{"compound": "BaMnFeF7", "space_group": "P21/c", "method": "r2SCAN+U", "T_C [K]": 120, "mean-field critical temperature [K]": 220, "Curie–Weiss temperature [K]": -235, "total magnon bandwidth W_mag [meV]": 24}
{"compound": "Ba1 Cs3 O8 Tc2", "space_group": "P-3m1", "method": "r2SCAN meta-GGA", "T_C [K]": 29, "mean-field critical temperature [K]": 37, "Curie–Weiss temperature [K]": 37, "total magnon bandwidth W_mag [meV]": 29}
{"compound": "Cu1 Li4 O18 P6", "space_group": "P1", "method": "r2SCAN+U", "T_C [K]": 0.068, "mean-field critical temperature [K]": 0.17, "Curie–Weiss temperature [K]": 0.17, "total magnon bandwidth W_mag [meV]": 0.18}
{"compound": "ZnMoF5", "space_group": "P21/c", "method": "r2SCAN+U", "T_C [K]": 3.0, "mean-field critical temperature [K]": 7.7, "Curie–Weiss temperature [K]": 7.7, "total magnon bandwidth W_mag [meV]": 2.7, "magnon stiffness constant D [meV Å²]": 1.5, "micromagnetic exchange constant [pJ/m]": 0.02}